* Ti-Co-Ni-Pd compound Ti₆Co₂NiPd₃ (Cmmm): r2SCAN+rVV10 (remark: doubtful: the cell and its end members may not have kept one structure) energy of mixing from Ti2CoPd and Ti2NiPd in the P4/mmm structure 1.444 meV/atom